Calculated properties

r2SCAN predicts that an In atom (bonded to 5 O; 3.36 Å from the defect) at interstitial H (charge +1; as a hydroxyl; nearest metals Zn at 2.3 Å, In at 2.6 Å, In at 2.7 Å, In at 2.9 Å and In at 2.9 Å) in amorphous InGaZnO_x (In/Ga/Zn molar ratio 2/1/1) (remark: such values missed their lab check, which had only other elements; a learned potential made the glass; the sign means little, as η is near 1) has an indium-115 quadrupolar coupling C_Q of -152 MHz and a quadrupolar asymmetry parameter ηQ of 0.96. HSE06 on r²SCAN geometries gives an In atom (bonded to 5 O; 2.80 Å from the defect) at an O vacancy (charge 0; the missing O was bonded to 2 In, 1 Ga and 1 Zn; nearest metals Ga at 1.5 Å, Zn at 2.2 Å, In at 2.3 Å, In at 2.8 Å and Ga at 3.3 Å) in amorphous InGaZnO4 (cooled at 270 K/ps) (remark: such values missed their lab check, which had only other elements; a learned potential made the glass; the sign means little, as η is near 1) an indium-115 quadrupolar coupling C_Q of -308 MHz. r2SCAN gives an In atom (bonded to 5 O at 2.11 to 2.17 Å) in amorphous InGaZnO_x (In/Ga/Zn molar ratio 5/1/3) (defect-free quenched configuration #1) (remark: such values missed their lab check, which had only other elements; a learned potential made the glass) an indium-115 quadrupolar coupling C_Q of 139 MHz and a quadrupolar asymmetry parameter ηQ of 0.83. HSE06 on r²SCAN geometries predicts that an In atom (bonded to 5 O; 3.40 Å from the defect) at interstitial H (charge -1; as H on metal; nearest metals In at 1.8 Å, In at 2.0 Å, In at 3.1 Å, In at 3.4 Å and In at 3.4 Å) in amorphous In2O3 (remark: such values missed their lab check, which had only other elements; a learned potential made the glass; usually not the lowest form at this charge; includes a lasting rearrangement of the glass) has an indium-115 quadrupolar coupling C_Q of -60 MHz. r2SCAN gives an In atom (bonded to 6 O at 2.09 to 2.37 Å) in amorphous InGaZnO_x (In/Ga/Zn molar ratio 2/3/1) (defect-free quenched configuration #2) (remark: such values missed their lab check, which had only other elements; a learned potential made the glass) an indium-115 quadrupolar coupling C_Q of 301 MHz and a quadrupolar asymmetry parameter ηQ of 0.75. r2SCAN predicts that an In atom (bonded to 6 O; 3.82 Å from the defect) at interstitial H (charge +1; as a hydroxyl; nearest metals Zn at 2.2 Å, In at 2.5 Å, In at 2.6 Å, In at 2.7 Å and In at 2.9 Å) in amorphous InGaZnO_x (In/Ga/Zn molar ratio 10/1/1) (remark: such values missed their lab check, which had only other elements; a learned potential made the glass) has an indium-115 quadrupolar coupling C_Q of -236 MHz and a quadrupolar asymmetry parameter ηQ of 0.60. r2SCAN predicts that an In atom (bonded to 5 O; to 6 O without the defect; 2.44 Å from the defect) at an O vacancy holding one H (charge +1; as H on metal; the missing O was bonded to 2 In and 2 Zn; nearest metals In at 1.9 Å, Zn at 1.9 Å, In at 2.4 Å, Zn at 2.4 Å and Zn at 3.7 Å) in amorphous InGaZnO_x (In/Ga/Zn molar ratio 2/1/3) (remark: such values missed their lab check, which had only other elements; a learned potential made the glass) has an indium-115 quadrupolar coupling C_Q of -136 MHz and a quadrupolar asymmetry parameter ηQ of 0.29. LAK on r²SCAN geometries predicts that an In atom (with a share of the trapped electrons; neighbours O at 2.11, 2.16, 2.24, 2.25 and 2.28 Å; nearest metal In at 2.91 Å; 2.39 Å from the defect) at an O vacancy holding one H (charge -1; as H on metal; the missing O was bonded to 3 In and 1 Ga; nearest metals In at 2.0 Å, Ga at 2.1 Å, In at 2.2 Å, In at 2.4 Å and Ga at 3.2 Å) in amorphous indium gallium oxide with an atomic In:Ga ratio of 1:1 (remark: such values missed their lab check, which had only other elements; a learned potential made the glass; it may ionize in a larger cell; metals trap two of the electrons, and in HSE06 such forms are almost never as stable as charge +1) has an indium-115 quadrupolar coupling C_Q of -133 MHz and a quadrupolar asymmetry parameter ηQ of 0.37. HSE06 on r²SCAN geometries predicts that an In atom (bonded to 6 O; 3.52 Å from the defect) at interstitial H (charge -1; as a hydroxyl; nearest metals In at 2.5 Å, Zn at 2.7 Å, In at 2.7 Å, In at 2.8 Å and Zn at 3.1 Å) in amorphous InGaZnO_x (In/Ga/Zn molar ratio 3/1/1) (remark: such values missed their lab check, which had only other elements; a learned potential made the glass; it may ionize in a larger cell; metals trap two of the electrons, and in HSE06 such forms are almost never as stable as charge +1) has an indium-115 quadrupolar coupling C_Q of 180 MHz. r2SCAN predicts that an In atom (neighbours O at 2.07, 2.09, 2.11, 2.18 and 2.21 Å; nearest metal In at 3.17 Å; 2.94 Å from the defect) at interstitial H (charge +1; as a hydroxyl; nearest metals Zn at 2.2 Å, Ga at 2.5 Å, In at 2.6 Å, In at 2.9 Å and In at 2.9 Å) in amorphous InGaZnO_x (In/Ga/Zn molar ratio 3/1/2) (remark: such values missed their lab check, which had only other elements; a learned potential made the glass) has an indium-115 quadrupolar coupling C_Q of 269 MHz and a quadrupolar asymmetry parameter ηQ of 0.43. LAK on r²SCAN geometries gives an In atom (bonded to 6 O; to 5 O without the defect; 3.71 Å from the defect) at an O vacancy (charge 0; the missing O was bonded to 3 In; nearest metals In at 1.7 Å, In at 1.8 Å, In at 2.8 Å, In at 3.3 Å and In at 3.7 Å) in amorphous In-Zn oxide (In:Zn = 2:1) (remark: such values missed their lab check, which had only other elements; a learned potential made the glass) an indium-115 quadrupolar coupling C_Q of -219 MHz. r2SCAN predicts that an In atom (bonded to 6 O; 2.82 Å from the defect) at an O vacancy holding one H (charge -1; as H on metal; the missing O was bonded to 4 In; nearest metals Ga at 1.6 Å, In at 2.2 Å, In at 2.3 Å, In at 2.6 Å and In at 3.7 Å) in amorphous In-Ga oxide (In:Ga = 3:1) (remark: such values missed their lab check, which had only other elements; a learned potential made the glass; it may ionize in a larger cell; metals trap two of the electrons, and in HSE06 such forms are almost never as stable as charge +1) has an indium-115 quadrupolar coupling C_Q of 133 MHz and a quadrupolar asymmetry parameter ηQ of 0.56.